DFT results

formula; system; theory; work function φ [eV]
TiPdP (titanium palladium phosphide); slab model of the (001) surface, around 11 Å in thickness, indices relative to the ordered structure's axes, outermost Ti exchanged for Hf; DFT (PBEsol); 3.81